First-principles data

compound & system & method & remark & defect-induced initial-state Si 2p core-level shift for one atom 4.1 Å from the defect center [eV] & initial-state Si 2p core-level shift (CLS) in binding energy due to the defect for a single atom at 4.3 Å from its centre (lower in value of 2 inequivalent sites there) [eV] & defect-induced Si 2p XPS binding energy shift in the initial-state approximation for the one atom of the higher-valued of 2 types located 4.3 Å from the center of the defect [eV] & defect-induced initial-state O 1s core-level shift for one atom 4.6 Å from the defect center [eV] & defect-induced initial-state O 1s core-level shift for one atom 5.0 Å from the defect center [eV] \\
\hline
(001)Si/SiO$_2$ structure (model no. 2) & O vacancy with added H (charge +1; 1.3 Å into the Si from the interface; nearest its centre are Si at 0.9 Å, H at 1.1 Å and O at 1.9 Å) in a stack & PBEsol on HSE06 geometries & atoms' shifts narrowly missed their lab check; one small model of the interface & 0.37 & 0.45 & 0.55 & 0.32 & 0.37 \\